Calculated properties

GGA-PBEsol gives cubic MnCu3 (Pm-3m, No. 221) (remark: not the ground state; without LO-TO splitting) a maximum zone-center phonon frequency (no LO-TO splitting) of 252 cm^-1.
HSE06+D3(BJ) predicts that monoclinic C10H12N2 (Cc, No. 9) has a calculated Eg of 3.90 eV.
HLE16 gives tetragonal Ca3BiClBr2 (P4/mmm, No. 123) a mean high-frequency relative permittivity of 4.438, a long-wavelength index of refraction (isotropic average) of 2.107 and a birefringence (ne − no) of 0.035.
G0W0+BSE predicts that monoclinic C6Br4O6Ru2 (C2/m, No. 12) (under 8 GPa pressure) has a lowest direct exciton binding energy of 1.012 eV, an energy of the first bright exciton of 4.049 eV and an index of refraction at 589 nm (excitons included) of 2.081.
DFT-LDA gives tetragonal Ba2RuCdN (P4/mmm, No. 123) a N(E) within ~0.2 eV of EF of 0.550 states/eV per atom.
MACE-MPA-0 (machine-learned potential) gives YSc2O3 (P-3m1) a C44 of 86.86 GPa, an isotropic Poisson ratio (VRH) of 0.286, a polycrystalline longitudinal elastic wave velocity vl of 7.592 km/s, a vt (polycrystal) of 4.154 km/s and a ΘD (elastic) of 598.3 K.
r²SCAN gives InBiSSe2 (P3m1) a reciprocal of the direction-averaged inverse hole effective mass of 0.546 mₑ.
GAM predicts that tetragonal MgPbP2 (I-42d, No. 122) (under uniaxial strain of +0.8% in the [001] direction) has a volume per atom of 26.9 Å^3/atom.
OFR2 predicts that trigonal TiPt2Si6 (P-3m1, No. 164) (in the TiNi2Si6 lattice) has a N(E) within ~0.2 eV of EF of 0.395 states/eV per atom.
HSEsol predicts that Pd8In2SnPbSb4 (Cmmm) has a calculated Eg of 0.00 eV.
r²SCAN+D4 gives CsNaHgBi (R3m) a volume per atom of 40.5 Å^3/atom.
In experiments on Ag3PO4 (P-43n), the formation enthalpy is -988.31 kJ/mol. r²SCAN+D3(BJ) predicts that cubic silver phosphate (P-43m, No. 215) (remark: doubtful: it includes the strain energy of another functional's geometry) has an E_f of -1.13 eV atom⁻¹.
HSE06+D3 predicts that CdPbO2 (Pmm2) (at 8 GPa) has a crystallographic density Dx of 10.06 g/cc, a nearest-neighbor distance averaged over all atoms of 2.238 Å and a ⟨d⟩ from the Pb site to its 4 NNs of 2.364 Å.
GGA-PBEsol predicts that tetragonal GaAsS4 (I-4, No. 82) (in the InAsS4 lattice) has a nearest-neighbor distance averaged over all atoms of 2.215 Å and a ⟨d⟩ from the Ga site to its 4 NNs of 2.300 Å.
SCAN+rVV10 gives rhombohedral LaPt12B6 (R-3m, No. 166) a calculated Eg of 0.00 eV.
SevenNet-0 (machine-learned potential) predicts that tetragonal HoSb2O4Cl (P4/mmm, No. 123) has a frequency of the lowest Γ-point optical mode (negative values denote imaginary frequencies) of 64.12 cm^-1.